Simulation summary

Crystal, System, Functional, Remark, "Chemical shift of the bromine 3d5/2 binding energy relative to bromine bonded to titanium in TiBr4 vapour, corrected by adding the work function of the adsorbate-free surface [eV]"
clean NiAl(110) surface, "Br atom (bonded to Ti, and to Al of the surface; one of 4 alike) of intact adsorbed TiBr4, areal coverage of 1.08 per square nanometer", RPBE ΔSCF on r²SCAN+rVV10 geometries, not checked against measurements, -2.31